DFT results

r2SCAN+rVV10 run on orthorhombic MoO₃(100) covered by hexagonal MoTe₂(0001) finished: ideal work of separation (W_sep) = 0.250 J m-2, d_min (film–substrate) = 3.23 Å, interface dipole potential step ΔV = -1.63 eV
r2SCAN+rVV10 run on F-43m ZnTe(110) on I-42m Cu2CdSiTe4(103), fit 3 finished: ideal work of separation (W_sep) = 0.291 J m-2, d_min (film–substrate) = 2.42 Å, interface dipole potential step ΔV = -0.205 eV
r2SCAN+rVV10 run on orthorhombic Sb₂S₃(100) covered by scheelite CaWO₄(001) finished: ideal work of separation (W_sep) = 0.263 J m-2, d_min (film–substrate) = 2.70 Å, interface dipole potential step ΔV = 0.206 eV
r2SCAN+rVV10 run on tetragonal MgH₂(100) covered by rhombohedral KLaO₂(101̄4), lattice match 2 finished: ideal work of separation (W_sep) = 0.476 J m-2, d_min (film–substrate) = 1.93 Å, interface dipole potential step ΔV = -1.41 eV